[DFT-PBE] AlIn₂P₂As(010) (Imm2), 12.4 Å thick film: surface energy = 0.60 J/m2
[EAM (force field)] PdNi (R-3m), (11-20) surface, 5.4 Å film: surface energy = 1.77 J/m2